When Bi substituting for Te (site 2 of 2) in CaIn2Te4 (Cccm) (1 in 16) is calculated with DFT (LDA) (remark: doubtful), the theoretical width of the largest electronic gap close to EF is 0.240 eV.
We ran DFT-HSE06 on the (110) La3AuS6 surface (P-1) (14.2 Å film) (remark: doubtful: the cells may differ in a second way, such as a distortion that only some of them made, so their differences needn't come from the stated change) and found that its ionization energy is 6.07 eV.
When the (10-10) surface of LaScNiP2 (P63mc) (3.5 Å film) is calculated with DFT-r2SCAN, the electron affinity (EA) is 2.54 eV.
We ran DFT-r2SCAN on Ta2Cr (I4/mmm) and found that its mean density of states in a window of roughly ±0.2 eV centred on EF is 1.118 states/eV per atom and its mean carrier speed at the Fermi energy is 3.806 10⁵ m/s.
We ran BEEF-vdW on Ti3GeN2 (P63/mmc) and found that its mean density of states in a window of roughly ±0.4 eV centred on EF is 0.471 states/eV per atom.
We ran HSEsol on the (10-11) LaZn2As2 surface (P-3m1) (9.7 Å film) and found that its electron work function is 3.29 eV.
When YGe2TaO8 (I-4m2) is calculated with DFT-PBEsol, the elastic stiffness coefficient c13 is 131.0 GPa, the elastic stiffness coefficient c33 is 452.1 GPa, the elastic stiffness coefficient c44 is 79.10 GPa, the median of the optical transition energies is 8.165 eV and the Poisson's ratio from the Hill-averaged bulk and shear moduli is 0.315.
We ran BEEF-vdW on a neutral Si vacancy (site 1 of 3) in Ca2CoPt3Si4 (P-4m2) (30-atom cell) (remark: doubtful) and found that its total magnetization of the cell is 2.038 μ_B.